DFT results

## HO2⁻-mediated scission of Ti-N in Ti(OH)3-NHTi(OH)3 (oxidised-surface cluster model of Ti nitride) in water, without breaking the O-O bond of HO2⁻, 3 additional explicit waters, etchant concentration 1 mol L⁻¹, via initial coordination of the entering ligand to the metal, not the lowest route located
LC-ωPBE-D3(BJ)/SMD//B3LYP-D4 results
remark: this method missed its lab check; the metal has fewer neighbors than in many solids, so may react far more easily than its film; the metal may hold too few waters; ωB97M-V's barriers on metals are below measured ones; forms with a further bridge, which can be much lower, were left out
Gibbs free energy barrier at 25 °C (largest rise from the reactants or any preceding minimum): 32.3 kJ mol⁻¹

## monoclinic HfO2 (P21/c), Y on Hf's site next to a vacancy of O, charge -1, on the O site with 3 Hf at 2.04 to 2.14 Å
DFT-r2SCAN results
remark: the vacancy's electrons may be shared out unevenly
atoms-in-molecules (AIM) charge of one oxygen atom 2.9 Å from the defect's center: -1.32 e
atoms-in-molecules (AIM) charge of one oxygen atom 3.1 Å from the defect's center: -1.31 e
O Bader charge averaged over 3 atoms located 3.2 Å from the center of the defect: -1.34 e
atoms-in-molecules (AIM) charge of one oxygen atom 3.3 Å from the defect's center: -1.36 e
atoms-in-molecules (AIM) charge of one oxygen atom 3.4 Å from the defect's center: -1.37 e
atoms-in-molecules (AIM) charge of one hafnium atom 3.8 Å from the defect's center: 2.64 e